{"formula": "hexagonal niobium tungsten sulfide (NbWS4)", "sg": "P-6m2, hexagonal", "case": "neutral tungsten-on-niobium antisite, 24-atom host supercell", "xc": "optB86b-vdW", "density of states within about 0.4 eV of the Fermi energy [states/eV per atom]": 0.285}
{"formula": "orthorhombic hafnium titanium nitride (HfTi3N2)", "sg": "Amm2, orthorhombic", "xc": "PBEsol", "lattice parameter a [Å]": 3.065, "cell length b [Å]": 6.950, "unit-cell parameter c [Å]": 7.210, "mass density [g/cm^3]": 7.570, "nearest-neighbor distance averaged over all atoms [Å]": 2.089, "shortest nearest-neighbor distance [Å]": 2.069}
{"formula": "rhombohedral GeSi2Sn", "sg": "R3m, rhombohedral", "case": "germanium-site carbon, 1 in every 7 substituted", "xc": "PBEsol", "remark": "doubtful: it includes the strain energy of another functional's geometry", "substitutional energy [eV]": 1.12}
{"formula": "Al4PAs2Sb", "sg": "P3m1", "case": "(11-20) surface, 10.2 Å film", "xc": "PET-MAD-S 1.6 (machine-learned potential)", "surface energy σ [J m⁻²]": 0.65}
{"formula": "rhombohedral gallium indium oxide (GaInO3)", "sg": "R3c, rhombohedral", "xc": "PBEsol", "mass density [g/cm^3]": 7.021, "nearest-neighbor distance averaged over all atoms [Å]": 1.978, "lattice parameter a [Å]": 5.258, "unit-cell parameter c [Å]": 13.79, "mean nearest-neighbour (NN) distance of gallium for a coordination number of 6 [Å]": 2.023}
{"formula": "hexagonal zinc telluride (ZnTe)", "sg": "P6422, hexagonal", "case": "(10-10) surface, 9.9 Å thin film", "observed": "ZnTe (cubic, F-43m): electron affinity = 3.5 eV", "xc": "PBEsol", "E_vac − E_CBM [eV]": 3.93}
{"formula": "PbSi3CGe3", "sg": "Cm", "xc": "PBEsol", "mean atomic volume [Å^3/atom]": 19.8}
{"formula": "Al2CTe", "sg": "R3m", "case": "neutral C vacancy, 28-atom cell, from the pure elements", "xc": "PBEsol", "ΔEf [eV]": 0.77}
{"formula": "BC8 Si(110) surface", "case": "H-terminated 7.1 Å slab", "xc": "PBE", "distance between the slab's top and bottom atomic planes, not counting H [Å]": 6.831, "d_min (non-H atoms only) [Å]": 2.312}
{"formula": "Pd(111) surface", "case": "9.0 Å thin film", "xc": "PBEsol", "density of states within about 0.2 eV of the Fermi energy [states/eV per atom]": 2.237}
{"formula": "SnSSe", "sg": "P63mc", "case": "sheet, 1 layer", "xc": "optB86b-vdW", "remark": "doubtful", "E_vac − E_CBM [eV]": 5.53}
{"formula": "AgCuS", "sg": "Cmcm", "case": "(010) surface, 13.4 Å film", "xc": "r2SCAN", "valence band maximum below the vacuum level [eV]": 4.93}